First-principles data

## InGaZnO4 (amorphous, quench rate = 270 K/ps), O atom (neighbours Ga at 1.90 Å (which has 4 O), Zn at 1.97 Å (4 O), In at 2.24 Å (5 O), In at 2.28 Å (6 O)), sample 8, generated by quenching, no defect introduced
r²SCAN results
remark: not checked against measurements; a learned potential made the glass
initial-state chemical shift of the O 1s binding energy from its mean in the defect-free film: 0.66 eV